Ag$_3$Au$_2$ (No. 43)
functional: EAM (force field)
volume: 17.2 Å³ per atom

HfMgSc$_2$ (10$\bar{1}$0) surface (No. 166), 5.5 Å thick film
functional: r²SCAN+SOC
remark: doubtful: it includes the strain energy of another functional's geometry
surface energy: 1.36 J/m²

Nb9AlB17 (Cm), middle pair
functional: DFT (r2SCAN)
shortest distance between the two Al atoms: 3.010 Å

Rh$_5$Sr$_2$Zn$_5$ (No. 47), neutral vacant Rh site (next to 3 Rh and 5 Zn), supercell size: 24 atoms
functional: HSE12
density of states within about 0.4 eV of the Fermi level: 0.332 states/eV per atom

Cs2Cu2SSe (Amm2), (010) surface, 8.0 Å film
functional: hybrid DFT (HSE06)
electron affinity: 2.18 eV

Sc$_3$Zr (11$\bar{2}$0) surface (No. 187), 9.8 Å thick film
functional: DFT (r2SCAN)
mean distance to the nearest neighbour: 3.075 Å
distance between the film's outermost nuclei: 8.232 Å
shortest distance between two atoms: 2.976 Å

PtRh (001) surface (No. 129), 7.7 Å thick film
functional: PBEsol+DMFT
largest lasting moment of a d shell in the paramagnet: 0.160 μB
largest instantaneous moment of a d shell: 1.312 μB
mass enhancement of the quasiparticles: 1.152

BiNSr$_3$ (No. 194)
functional: MACE-MPA-0+D3(BJ) (machine-learned potential)
formation energy: -0.98 eV per atom

Ag$_2$As$_2$CaLi$_2$ (10$\bar{1}$1) surface (No. 166), 11.2 Å thick film
functional: HISS
electron affinity: 2.98 eV

Al$_5$MoRhW (No. 123), Zn at the Al position (next to 6 Al, 2 Mo, 2 Rh and 2 W), 1-in-20 replacement
functional: optB86b-vdW
density of states within about 0.4 eV of the Fermi level: 0.671 states/eV per atom

CdMgSe$_3$Zn (No. 8), neutral antisite Se on the Mg sublattice, 36-atom supercell, referenced to the pure elements
functional: hybrid DFT (HSE06)
remark: doubtful: it includes the strain energy of another functional's geometry
formation energy: 4.52 eV

CrMgO$_7$P$_2$ (No. 5)
functional: vdW-DF
largest spin moment on one atom: 3.706 μB

Bi$_2$Se$_2$Te (No. 160), freestanding sheet, number of layers: 1
functional: TASK
electron effective mass: 0.16 electron masses

FrK2As (Fm-3m), Cs substituting for K, 1 in 16
functional: DFT (r2SCAN)
lattice constant a: 8.419 Å
mean distance from the doped site to its 8 nearest neighbours: 3.745 Å
change in volume per atom: 1.596 %

V$_3$S$_4$ (trivanadium tetrasulfide) (No. 176), P at the S position (4-fold site), 1-in-16 replacement
functional: DFT (PBEsol)
substitution energy: 1.10 eV

Cu$_5$Rh$_3$ (No. 166), neutral vacant Rh site, Rh-rich limit, 32-atom supercell
functional: DFT (PBEsol)
formation energy: 1.31 eV

HfMo$_2$Nb$_6$, film with its surfaces parallel to the (001) planes, ~9 Å thick, indexed on the ordered crystal's axes, outermost Nb replaced by V
functional: DFT (LDA)
calculated band gap: 0.00 eV

BCaGaO$_6$Sn (No. 146)
functional: DFT (LDA)
remark: doubtful: the cell and its end members may not have kept one structure
energy of mixing from CaB2SnO6 and CaGa2SnO6 in the R-3 structure: 138.9 meV/atom

Sc4CoZnGa2 (R-3m), Ag substituting for Zn, 1 in 4
functional: vdW-DF2
density of states within about 0.4 eV of the Fermi level: 0.644 states/eV per atom
spin polarisation near the Fermi level: 3.58 %
net spin moment of the cell: 2.563 μB
largest spin moment on one atom: 1.124 μB

Cd$_4$S$_3$Se (No. 156), neutral vacant Cd site (site 3 of 4), 32-atom supercell, referenced to the pure elements
functional: DFT (PBEsol)
formation energy: 3.71 eV

CuF$_3$ (copper(III) fluoride) (No. 12), freestanding sheet, number of layers: 1
functional: HSE06+D3
magnetic moment: 0.50 μB per atom

Ge$_3$Ni$_2$Zr (No. 139), Si at the Ge position (7-fold site), 1-in-12 replacement
functional: BEEF-vdW
density of states within about 0.4 eV of the Fermi level: 0.416 states/eV per atom

delafossite CuO$_2$Y (No. 166)
functional: DD-r²SCANH
calculated widest gap near the Fermi level: 4.566 eV
calculated gap between filled and empty levels: 4.566 eV
experiment: CuO2Y (phase not stated): optical gap 3.5 eV

AlGa$_3$Pt$_2$Sc$_2$ (No. 8), neutral antisite Sc on the Pt sublattice (next to 1 Al, 5 Ga and 3 Sc), supercell size: 32 atoms
functional: hybrid DFT (HSE06)
density of states within about 0.4 eV of the Fermi level: 0.331 states/eV per atom